r2SCAN+D4 run on zinc-blende CdS (space group F-43m), +3% biaxial strain in the (001) plane finished: lowest optical phonon frequency at Γ (imaginary shown as negative) = 215.9 cm⁻¹, ε_∞ (isotropic average) = 5.532, long-wavelength index of refraction (isotropic average) = 2.352 [experiment: unstrained CdS (hawleyite, F-43m): refractive index = 2.5 (at 589 nm); unstrained CdS (zincblende, F-43m): electronic permittivity = 5.27]
hybrid DFT (HSE06) run on Pb₄SnSe₅ (space group No. 139), under biaxial strain of +3% in the (001) plane, other dimensions fixed finished: theoretical band-gap energy = 0.52 eV